Computed values

| Crystal | Symmetry | Case | Theory | Remark | Result |
|---|---|---|---|---|---|
| Ta4AlGe | I422 | neutral Ta vacancy, 24-atom cell | PBEsol | - | average DOS within approximately ±0.4 eV of the Fermi level 0.588 states/eV per atom |
| Mn2IrAl | F-43m | (110) surface, 6.2 Å film | PBEsol+DMFT | - | largest persistent d-electron local moment in the paramagnet 3.911 μB; largest equal-time local magnetic moment of any d shell 4.010 μB |
| Ag<sub>5</sub>NaAs<sub>2</sub>S<sub>8</sub> | Pm | - | r²SCAN | - | formation energy from the elements -0.29 eV per atom |
| Mo<sub>3</sub>Cs<sub>2</sub>As<sub>3</sub> | P-6m2 | Si-on-As substitution (site 2 of 2), 1 of 12 replaced | HSE12s | - | average DOS within approximately ±0.4 eV of the Fermi level 0.351 states/eV per atom |
| CdMg<sub>3</sub>CsAs<sub>3</sub> | Pmm2 | neutral F interstitial defect, pure-element reservoirs, 32-atom supercell | PET-MAD-S 1.6 (machine-learned potential) | - | E<sub>f</sub> -3.50 eV |
| spinel VMg<sub>2</sub>O<sub>4</sub> | - | Ta-on-Mg substitution, 1 of 8 replaced | LDA+U | - | average DOS within approximately ±0.4 eV of the Fermi level 0.114 states/eV per atom; electron spin polarization in an energy window around E<sub>F</sub> 100 %; cell spin magnetic moment 7 μB; maximum site-projected spin moment 1.840 μB |
| Al<sub>2</sub>In<sub>2</sub>Sc<sub>4</sub>ON<sub>7</sub> | Cm | middle pair | PBEsol | doubtful | E<sub>int</sub> of the pair (< 0 for attraction) 0.347 eV |
| Ba4Mg5Y | - | (110) film, about 12 Å thick (on the ordered crystal's own axes), with Ca for the outermost Ba | vdW-DF2 | - | average DOS within approximately ±0.2 eV of the Fermi level 1.062 states/eV per atom |
| PdRb<sub>2</sub>F<sub>6</sub> (111) | Fm-3m | film 9.9 angstroms in thickness | PBEsol | - | surface energy γ 0.10 J m-2 |
| CoTi (100) | Pnma | film 5.2 angstroms in thickness | MEAM (force field) | - | surface energy γ 2.65 J m-2 |
| B2 AlCo | Pm-3m | Cd-on-Al substitution, 1 of 16 replaced | PBEsol | - | average DOS within approximately ±0.4 eV of the Fermi level 0.471 states/eV per atom |
| Ba2CuO4 | I4/mmm | (001) surface, 19.1 Å film | PBEsol | - | work function φ 3.30 eV |
| PtV<sub>2</sub> (101) | I4/mmm | film 12.9 angstroms in thickness | r²SCAN | - | work function φ 4.45 eV |
| Ba4Hf3S10 | I4/mmm | In substituting for Hf (site 2 of 2), 1 in 6 | r²SCAN | - | substitutional energy 4.83 eV |
| Ca3Ga4Al2 | C2/m | (010) surface, 6.6 Å film | HSEsol | doubtful: it includes the strain energy of another functional's geometry | surface energy γ 1.10 J m-2 |
| SiSn | Pmna | - | r²SCAN+SOC | - | average DOS within approximately ±0.4 eV of the Fermi level 0.101 states/eV per atom |